Calculated properties

With TASK, we obtain for rhombohedral bismuth (R-3m, rhombohedral) ((10-10) plane strained biaxially by +1%) a N(E) within ~0.2 eV of E_F of 0.038 states/eV per atom.
With r2SCAN, we obtain for the zirconium chromium tungsten nitride Zr₂CrWN₄ (C2/m, monoclinic) a N(E) within ~0.2 eV of E_F of 0.190 states/eV per atom, a near-E_F spin polarization of -13.48 % and a maximum atom-resolved spin moment of 2.713 μB.
Calculations on intermetallic MoRh₆Ga (P4/mmm, tetragonal) (+2.4% uniaxial deformation along [100], cell otherwise fixed) with PBEsol yield a N(E) within ~0.2 eV of E_F of 0.706 states/eV per atom, an E_strained − E_unstrained of 11.15 meV/atom and a uniaxial stress σ (positive in tension) of 10.38 GPa.
Calculations on intermetallic RePt₅ (P-62m, hexagonal) with SCAN yield a N(E) within ~0.2 eV of E_F of 1.151 states/eV per atom.
With WC, we obtain for CdZn5 (Cmmm) a N(E) within ~0.2 eV of E_F of 0.299 states/eV per atom.
Calculations on A15 CoV₃ (-1% [001] uniaxial strain) with HSE06 yield a N(E) within ~0.2 eV of E_F of 0.342 states/eV per atom, an E_strained − E_unstrained of 1.556 meV/atom and a uniaxial stress σ (positive in tension) of -4.180 GPa.
Calculations on intermetallic Re₅Ni (P4/mmm, tetragonal) with LDA yield a N(E) within ~0.2 eV of E_F of 1.009 states/eV per atom.
With r2SCAN, we obtain for A15 AlV₃ ((001)-plane biaxial strain: +1.5%, cell clamped out of plane) a N(E) within ~0.2 eV of E_F of 1.778 states/eV per atom, an E_strained − E_unstrained of 5.855 meV/atom and an avg. in-plane stress (+ = tension) of 4.501 GPa.
Calculations on A15 PdV₃ with PBEsol (remark: doubtful) yield a N(E) within ~0.2 eV of E_F of 1.637 states/eV per atom.
Calculations on intermetallic CoPt₂Zn (P4mm, tetragonal) (cell parameters taken from CoNi₂Zn) with PBEsol yield a N(E) within ~0.2 eV of E_F of 0.725 states/eV per atom, an average band velocity magnitude at E_F of 4.219 10⁵ m/s, a near-E_F spin polarization of -42.79 % and a maximum atom-resolved spin moment of 1.192 μB.
Calculations on GaB₄P₅ (R3m, rhombohedral) ((0001) plane strained biaxially by -1.5%) with MS0 yield a N(E) within ~0.2 eV of E_F of 0.083 states/eV per atom.
With AM05, we obtain for beta-WB (Cmcm) (-1.6% uniaxial strain along [010]) a N(E) within ~0.2 eV of E_F of 0.384 states/eV per atom and an average band velocity magnitude at E_F of 6.698 10⁵ m/s.
With HSE06, we obtain for intermetallic Mo₃Cu (Pm-3n, cubic) (cell parameters taken from Mo₃Pt) a N(E) within ~0.2 eV of E_F of 0.616 states/eV per atom.
With PBEsol, we obtain for intermetallic SrAu₄In₂ (I4/mmm, tetragonal) a N(E) within ~0.2 eV of E_F of 0.308 states/eV per atom.
Calculations on niobium monosulfide (P-6m2, hexagonal) with BEEF-vdW yield a N(E) within ~0.2 eV of E_F of 0.649 states/eV per atom and an average band velocity magnitude at E_F of 5.460 10⁵ m/s.
Calculations on intermetallic RuRh₂Al₃ (P-3m1, trigonal) (cell parameters taken from RuNi₂Al₃) with HISS yield a N(E) within ~0.2 eV of E_F of 0.141 states/eV per atom.
Calculations on intermetallic La₂Au₆Al (P-3m1, trigonal) (-1.6% [0001] uniaxial strain) with r2SCAN+rVV10+SOC yield a N(E) within ~0.2 eV of E_F of 0.404 states/eV per atom.
With vdW-DF-cx, we obtain for Ti₃Nb₂ZrGe₂Si (Amm2, orthorhombic) ((010)-plane biaxial strain: +2.4%, cell clamped out of plane) a N(E) within ~0.2 eV of E_F of 0.363 states/eV per atom.
With v2-sregTM, we obtain for intermetallic WNi₅Al₄ (P4/mmm, tetragonal) a N(E) within ~0.2 eV of E_F of 0.602 states/eV per atom.
Calculations on the hafnium zirconium nitride Hf₃Zr₂N₄ (C2/m, monoclinic) with vdW-DF2 yield a N(E) within ~0.2 eV of E_F of 0.373 states/eV per atom.
Calculations on intermetallic Ta₄W₅ (I4/mmm, tetragonal) with HISS yield a N(E) within ~0.2 eV of E_F of 0.547 states/eV per atom.
Calculations on BiInTe3 (R3m) with MS-PBEl yield a N(E) within ~0.2 eV of E_F of 0.573 states/eV per atom.
With r2SCAN, we obtain for Sn2GeSi (R-3m) a N(E) within ~0.2 eV of E_F of 0.119 states/eV per atom.
Calculations on intermetallic FeRh₃Al₂ (P4/mmm, tetragonal) with LDA yield a N(E) within ~0.2 eV of E_F of 0.503 states/eV per atom, a near-E_F spin polarization of -63.41 %, a maximum atom-resolved spin moment of 2.958 μB, a magnetocrystalline anisotropy energy (MAE, easy axis positive) of -0.005 meV/atom, a volumetric magnetocrystalline anisotropy K_mc (positive for easy axis, negative for easy plane) of -0.060 MJ/m³ and an orbital magnetic moment μ_L of the most magnetic species of 0.070 μB.
Calculations on Nb4Au (Fmmm) (+1.2% uniaxial strain along [001]) with PBEsol yield a N(E) within ~0.2 eV of E_F of 0.848 states/eV per atom, an E_strained − E_unstrained of 1.053 meV/atom and a uniaxial stress σ (positive in tension) of 2.171 GPa.
With rev-vdW-DF2, we obtain for GaAlAsBi (Pmn2₁, orthorhombic) a N(E) within ~0.2 eV of E_F of 0.040 states/eV per atom.
Calculations on L21 Fe₂MnSi ((001) plane strained biaxially by -2%) with LDA yield a N(E) within ~0.2 eV of E_F of 0.870 states/eV per atom, an average band velocity magnitude at E_F of 1.446 10⁵ m/s, a near-E_F spin polarization of 92.12 %, a maximum atom-resolved spin moment of 2.243 μB, a magnetocrystalline anisotropy energy (MAE, easy axis positive) of 0.003 meV/atom and a volumetric magnetocrystalline anisotropy K_mc (positive for easy axis, negative for easy plane) of 0.051 MJ/m³.
Calculations on Ga4N3P (R3m) with HSE06 yield a N(E) within ~0.2 eV of E_F of 0.034 states/eV per atom.
With SOGGA, we obtain for SnCdGePAs (P1, triclinic) a N(E) within ~0.2 eV of E_F of 0.105 states/eV per atom.
With PBEsol, we obtain for HfFe4Zn2Ge (P4/mmm) (remark: doubtful: it relaxed to a cell whose proportions differ from the given one's by over 8%) a N(E) within ~0.2 eV of E_F of 1.018 states/eV per atom, a near-E_F spin polarization of -68.17 %, a shear modulus (VRH average) of 81.84 GPa, an aggregate Young's modulus Y (VRH) of 213.7 GPa, a second-order elastic constant C11 of 311.1 GPa and a second-order elastic constant C12 of 77.06 GPa.
Calculations on AlGa₃N₂As₂ (Pm, monoclinic) with LDA yield a N(E) within ~0.2 eV of E_F of 0.036 states/eV per atom.
With vdW-DF2, we obtain for fluorite-type lead dioxide a N(E) within ~0.2 eV of E_F of 0.507 states/eV per atom and an average band velocity magnitude at E_F of 1.767 10⁵ m/s.